Simulation summary

the elementary step CH₂* → CH* + H* on the Si-terminated (101̄2) surface of TaSi₂ at a preadsorbed Si coverage of 15.7 nm⁻² (1.53 nm² cell) was studied in harmonic transition-state theory on rev-vdW-DF2 (remark: this method missed its lab check on clean surfaces' barriers; the layer has a lower arrangement that the search missed; the barrier may be too high, as the path starts above the reactants' lowest state; the surface itself rearranges; the layer is metastable; only an estimate, as no saddle converged), where its decadic logarithm of the forward rate coefficient in s⁻¹ at 200 °C equals -4.1, its decadic logarithm of the forward rate coefficient in s⁻¹ at 300 °C equals -1.1 and its decadic logarithm of the forward rate coefficient in s⁻¹ at 400 °C equals 1.0.
Ru (Fm-3m) (in shear on (111) along [11-2], other stresses relaxed) was studied in PBEsol (remark: not checked against measurements; in r2SCAN an instability sets in before the peak), where its critical engineering shear strain at the stress peak equals 21 %.
A Ga atom (bonded to 4 O; 3.56 Å from the defect) at interstitial H (charge +1; as a hydroxyl; nearest metals Ga at 2.6 Å, In at 2.7 Å, In at 2.7 Å, Zn at 3.2 Å and Ga at 3.2 Å) in amorphous multicomponent oxide with In, Ga and Zn cations in a mole ratio of 2:3:1 was studied in r²SCAN (remark: such values missed their lab check; a learned potential made the glass; includes a lasting rearrangement of the glass), where its ⁷¹Ga quadrupole coupling C_Q (eQV_zz/h) equals 23.5 MHz and its quadrupolar asymmetry parameter ηQ equals 0.46.
Within r²SCAN, one B atom captured by the N monovacancy in tungsten nitride (WN) (Pm3̄m) (B next to 6 W) is found to have a lowest of the three local vibrational mode energies of B (host atoms fixed) of 90 meV, a B vibrational energy ħω (middle of three modes, frozen host lattice) of 97 meV and an energy of the highest of the three local vibrational modes of B in a frozen host lattice of 97 meV.
the transfer of one hydrogen atom from CH₃OH* to the surface, leaving CH₃O*, on Ir(111) initially covered with 1.9 EtCp groups/nm² (1.61 nm² cell) was studied in RPBE//rev-vdW-DF2, where its activation energy of the reverse reaction from the separately adsorbed products equals 0.85 eV.
Within ωB97M-V//ωB97X-D3(BJ), the polar dissociation of an isolated Co(CF₃)(CO)₄ molecule to Co(CO)₄⁺ and CF₃⁻ by electron impact (remark: not checked against measurements; far from the other functionals; a ground state's spin is unsure) is found to have a thermochemical threshold Eth(0 K) of 7.38 eV.
Within ωB97M-V/SMD//B3LYP-D4, the oxidative attack of aqueous H₂O₂, together with HF, on the Ge–Si bond of the SiGe model cluster Ge(SiH₃)₂(OH)-SiH₃ (3 further explicit waters, etchant at 1 mol/L, its parts already together, multistep oxidation) (remark: this method missed its lab check) is found to have a ΔE_elec of the reactant complex vs. separated reactants of -37.7 kJ mol⁻¹, a relative electronic energy of TS1 (Si–F bond forming, separated reactants = 0) of 7.9 kJ mol⁻¹, an electronic energy of the first intermediate relative to the separated reactants (with the bond whole) of -24.5 kJ/mol, an electronic energy of TS2 (Ge-Si bond cleavage) relative to the separated reactants of -1.3 kJ mol⁻¹, an electronic energy of the second intermediate relative to the separated reactants (with the bond broken and nothing in its place) of -36.1 kJ/mol and an electronic energy of the third transition state relative to the separated reactants (Ge-O forms, O-O breaks and 3 H transfers) of 18.8 kJ/mol.
Within r²SCAN, Nb migration by the interstitial mechanism in Mo2C (Pbcn) (axes a < c < b) is found to have a niobium Bader net charge in the minimum-energy state of 1.35 e, a magnetic moment of the niobium atom in the minimum-energy configuration of 0 μ_B, a defect relaxation volume in the ground state of 18.6 Å³ and a minimum Nb-C distance in the ground state of 2.12 Å.
Within LAK with a full core hole on r²SCAN geometries, an O atom (neighbours Zn at 1.99 Å (which has 4 O), In at 2.09 Å (6 O), In at 2.11 Å (5 O), In at 2.43 Å (6 O)) in amorphous InZnO_x (In/Zn = 1/2) (defect-free, quenched sample 7, 1 eV broadening, energy scale calibrated to ZnO's measured peak) (remark: not checked against measurements; a learned potential made the glass) is found to have a maximum cross-section σ_max of the 1st of 3 O K-edge absorption peaks of 0.74 Mb, an O K-edge XAS peak cross-section (peak 2 of 3) of 0.91 Mb and an O K-edge XANES peak cross-section (peak 3 of 3) of 0.40 Mb.
the reaction NH3* → NH2* + H* on Rh(211) precovered with 1.7 (EtCp) per nm² (1.78 nm² cell) was studied in optB88-vdW//rev-vdW-DF2 (remark: the same calculation in rev-vdW-DF2 missed its lab check on clean surfaces' barriers), where its ETS − EIS, with the adsorbed reactant as initial state equals 1.01 eV and its activation energy of the reverse reaction from the separately adsorbed products equals 1.39 eV.
3C-SiC (F-43m) with Pb on 3.12% of the Si sites (1.5×10²¹ cm⁻³) (periodic array of neutral dopants, at the undoped r2SCAN lattice, no spin-orbit coupling) was studied in LAK on r²SCAN geometries (remark: not checked against measurements), where its host-band free-carrier count per dopant equals 0.00.
Within DD-RSH-CAM, C on Mg's site in rutile MgF2 (P42/mnm) (remark: the host's gap may be too wide) is found to have a transition level ε(-/2-) measured from the VBM of 10.44 eV, a transition level ε(-/2-) measured down from the CBM of 3.77 eV, a transition level ε(2-/3-) measured from the VBM of 13.21 eV, a transition level ε(2-/3-) measured down from the CBM of 1.00 eV, a transition level ε(3-/4-) measured from the VBM of 13.54 eV and a transition level ε(3-/4-) measured down from the CBM of 0.68 eV.